First-principles data

Within DFT (r2SCAN), the (112) surface of Gd3Ni2B2N3 in I4/mmm is found to have a γ_surf of 1.4 J/m².